Calculations on NiPdCuGa in I-4m2, #119 with DFT-r2SCAN yield a principal component of the electric field gradient at the nickel site of 3.13 ×10²¹ V/m², an EFG asymmetry parameter η at the Ni site of 0.00, a Ni quadrupolar coupling constant CQ (absolute value) of 12.2 MHz, a frequency of the uppermost Ni NQR line of 6.12 MHz, a principal component of the electric field gradient at the palladium site of 4.70 ×10²¹ V/m² and an EFG asymmetry parameter η at the Pd site of 0.00.

With DFT-HSE06, we obtain for CsAgBiBr6 in C2, #5 a computed energy band gap of 1.22 eV.

Calculations on SrAuGa2Al in Imm2, #44 with DFT-r2SCAN yield an interband ε2 at 0.5 eV of 34, an interband ε2 at 0.75 eV of 21, an interband ε2 at 1 eV of 19, an interband ε2 at 1.25 eV of 19, an interband ε2 at 1.5 eV of 22 and an interband ε2 at 2 eV of 22.

With DFT-r2SCAN, we obtain for Sc4RhAl in F-43m, #216 (remark: metallic, and in good metals electrons carry most of the heat) a Pugh ratio (K/G) of 2.38, a vl of 5.58 km s⁻¹, a sound velocity vT (shear mode) of 2.89 km s⁻¹, an average acoustic velocity of 3.24 km s⁻¹, a Debye temperature (ΘD) of 351 K and a minimum lattice thermal conductivity of 0.84 W m⁻¹ K⁻¹.